r2SCAN+rVV10 predicts that VMo3S6Se2 in P-6m2 has a mean density of states in a window of roughly ±0.4 eV centred on EF of 0.057 states/eV per atom, a spin polarisation near the Fermi level of -31.85 % and a maximum local spin moment of 1.027 Bohr magnetons.
MEAM (force field) predicts that PdCo in R-3m has an average volume per atom of 13 Å^3/atom.